CuMnO(SO4) (space group C2/m, no. 12); r2SCAN; largest atomic magnetic moment 4.10 μB; magnetisation μ0M 0.51 T; lowest energy among non-FM spin configurations, referenced to FM 8 meV per magnetic atom
BaLa2PdO5 (space group P4/mbm); PBE; density 6.98 g/cm3; energy above the convex hull of competing phases -7 meV/atom; atomization energy per atom 5.93 eV per atom
chromium zinc phosphide (CrZnP) (space group Pnma, no. 62); r2SCAN; E_form -0.10 eV per atom
RbCuHfSe3 (space group Cmcm); PBE; density 6.03 g/cm3; energy above the convex hull of competing phases -112 meV/atom; atomization energy per atom 4.21 eV per atom
Tl3AgICl3 (space group R3m); r2SCAN+rVV10; E_form -0.93 eV per atom
potassium lanthanum manganese phosphide (KLaMn4P4) (space group P4/mmm, no. 123); r2SCAN; E_form -0.89 eV per atom
Cs2TlAsI6 (space group Fm-3m); r2SCAN; r2SCAN electronic dielectric constant 7.90
Gd4C2H2Se (space group R-3m); r2SCAN; net spin moment 0.00 μ_B/atom
monoclinic Ni4B3; r2SCAN; net spin moment 0.00 μ_B/atom
lithium manganese oxide (Li5Mn4O10) (space group C2, no. 5); r2SCAN+U; net spin moment 0.00 μ_B/atom
cesium cadmium antimonide (CsCd4Sb3) (space group R-3m, no. 166); r2SCAN+rVV10; V/N 32.6 Å3/atom
magnesium cobalt germanide (MgCoGe) (space group Pnma, no. 62); r2SCAN; −ΔE_rxn for O2 uptake 11.04 eV per molecule; first-step O2 uptake by mass 10.3 %
Hg3Te2I2 (space group Imma); r2SCAN+D3; E_form -0.28 eV per atom
TaI4Br (space group C2/m, no. 12); optB86b-vdW; density 5.64 g/cm3; energy above the convex hull of competing phases 17 meV/atom
strontium tin antimonide (SrSn2Sb2) (space group R-3m, no. 166); r2SCAN; net spin moment 0.00 μ_B/atom
intermetallic CaMn2Ni3 (space group P6/mmm, no. 191); r2SCAN; density 5.97 g/cm3; atomization energy per atom 3.89 eV per atom; D(EF) 0.289 per eV per atom